vdW-DF3-opt2 predicts that HgAlSF [P3m1, trigonal] (remark: doubtful) has a hole mass (harmonic mean over directions) of 0.731 m_e.
vdW-DF3-opt2 predicts that Mg₂Al₂Se₃Te₂ [P3̄m1, trigonal] has a hole mass (harmonic mean over directions) of 0.582 m_e.